Simulation summary

- Ru (P6$_{3}$/mmc), cleavage along a (0001) plane doped with Cu at Ru sites, Cu areal density 7.9 nm⁻², i.e. 1 per 2 in-plane primitive cells, uncharged cell, interlayer spacing 2.13 Å at the cut: RPBE on rescaled r2SCAN geometries (remark: not checked against measurements; may be of another magnetic state) change in the rigid work of separation per Cu atom (from the pure crystal's) -0.85 eV, peak traction (in rigid separation, estimated at r2SCAN's peak opening) 28.2 GPa, relative change in the peak traction (from the pure crystal's, estimated at r2SCAN's peak opening) -19.2 %
- Mo (Im$\bar{3}$m), cleavage along a (100) plane doped with Cu at Mo sites, Cu areal density 2.52 nm⁻², i.e. 1 per 4 in-plane primitive cells, uncharged cell, interlayer spacing 1.58 Å at the cut: r²SCAN (remark: not checked against measurements; r2SCAN probably overstates the clean faces' magnetism) change in the rigid work of separation per Cu atom (from the pure crystal's) -2.17 eV, peak traction (in rigid separation) 39.0 GPa, relative change in the peak traction (from the pure crystal's) -9.1 %